Computed values

According to r2SCAN+rVV10, a surface O atom (bonded to 3 Al, and to Hf of the adsorbate; 1.2 Å below the adsorbate-free surface's top heavy atom) beside intact adsorbed HfCl4 on hydroxylated (1$\bar{1}$02)-oriented α-Al$_{2}$O$_{3}$ slab with 4.1 singly coordinated and 4.1 bridging OH groups per nm² (coverage 0.82 per nm²) (remark: a bond of the surface opens) has a d$_{min}$(O–Al) of 1.89 Å, a longest O-Al bond distance of 2.05 Å and an O–Hf bond length to the adsorbate of 2.19 Å.